a 3-atom W cluster on TiN(111), with a full layer of O in the places of the next N, and H on one O in three (lowest-energy isomer identified, without surface reaction) was studied in RPBE (remark: the same calculation in r2SCAN+rVV10 missed its lab check; rests on an intact structure that is metastable against reacting with the surface; an idealized termination; the flat form isn't level), where its excess energy per atom relative to the bulk metal equals 3.97 eV and its cohesive energy per atom of the adsorbed cluster, including its bonding to the surface, vs. free atoms (positive = bound) equals 3.69 eV.
Within r2SCAN+rVV10, Co 6-mer on clean Si(100) reconstructed p(2×2) with buckled dimers (lowest-energy isomer identified, without surface reaction) (remark: this method missed its lab check; an atom lies within the surface; a larger cell may hold a lower, longer shape; rests on an intact structure that is metastable against reacting with the surface; the reference is hcp Co, though this method puts fcc lower) is found to have an excess energy per atom relative to the bulk metal of 0.66 eV.
Within r2SCAN+rVV10, an adsorbed Mo3 cluster on an α-cristobalite SiO2(101) slab with areal densities of 2.4 nm⁻² for OSi(CH3)3 and 2.4 nm⁻² for OH (lowest-energy isomer identified, without surface reaction) (remark: this method missed its lab check; may include a change of the surface itself; an atom lies within the surface; rests on an intact structure that is metastable against reacting with the surface) is found to have an excess energy per atom relative to the bulk metal of 4.08 eV and a cohesive energy per atom of the adsorbed cluster, including its bonding to the surface, vs. free atoms (positive = bound) of 1.91 eV.
Within r2SCAN+rVV10, 6-atom Ta nucleus on a substrate-free MoS2 monolayer with one S vacancy for every 16 top S sites (lowest-energy isomer identified, without surface reaction) (remark: this method missed its lab check; rests on an intact structure that is metastable against reacting with the surface) is found to have an excess energy per atom relative to the bulk metal of 2.16 eV and a cohesive energy per atom of the adsorbed cluster, including its bonding to the surface, vs. free atoms (positive = bound) of 6.15 eV.